DFT results

Within r²SCAN on HSE06 geometries, a defect pair of C incorporated on the O sublattice and N incorporated on the O sublattice in monoclinic ZrO2 (P21/c, No. 14) (charge 0, spin 1/2, on the O site with 4 Zr at a mean 2.21 Å and the O site with 3 Zr at a mean 2.09 Å, about C1 symmetry, nucleus: Zr with 6 O at 2.07 to 2.31 Å and 1 C at 2.41 Å, 3.69 Å from the atom with the most spin) (remark: this charge is never the stable one; the isotropic part is numerically unsure by about 3 MHz; the isotropic part lacks core polarization; in a test radical the isotropic part was over 25% off the all-electron value) is found to have an isotropic component of the ⁹¹Zr hyperfine tensor of -4.29 MHz. Within DD-PBE0 on HSE06 geometries, a defect pair of La incorporated on the Zr sublattice and an interstitial H atom in hafnium zirconium oxide (HfZrO4) (Pc, No. 7) (polar orthorhombic phase, Hf and Zr in alternate (001) planes, charge -1, spin 1/2, about C1 symmetry, nucleus: Zr with 7 O at 2.12 to 2.38 Å and 1 H at 2.43 Å, with the most spin) (remark: hardly checked against measurements for such a metal; this charge is never the stable one; much of the isotropic part may be the PAW potential's error; the isotropic part is numerically unsure by about 3 MHz; the orbital term is left out, and may be large; the isotropic part lacks core polarization) is found to have an isotropic component of the ⁹¹Zr hyperfine tensor of 83.0 MHz.